We ran RPBE//rev-vdW-DF2 on the elementary step HCOOH* → HCOO* + H* on F-covered Mo(110) with 10.7 preadsorbed F atoms per nm² (simulation cell of 1.12 nm² in the surface plane) (remark: the layer rearranges into a higher form than its reference, and a lower one may exist; the layer has a lower arrangement that the search missed; the barrier may be too high, as the path starts above the reactants' lowest state) and found that its forward activation barrier from the adsorbed reactant is 0.69 eV and its reverse activation barrier from the separately adsorbed products is 1.68 eV.
When Si(CH3)3(OH)* → Si(CH3)2(OH)* + CH3* on Ru(0001) is calculated with optB88-vdW//rev-vdW-DF2 (remark: the same calculation in rev-vdW-DF2 missed its lab check), the forward activation barrier from the adsorbed reactant is 0.93 eV and the transition-state level on the energy profile, with the gas-phase reactant as zero is -0.06 eV.